[the RPA on formation and cohesion (on r²SCAN's orbitals)] aluminum sulfide (Pnma): atomisation energy per atom within the random phase approximation (RPA) = 4.28 eV per atom, RPA-calculated E_form = -1.35 eV per atom; vs experiment: Al2S3 (P61): cohesive energy 4.59 eV per atom (heats of formation), formation enthalpy -724 kJ/mol (single crystal, 298 K)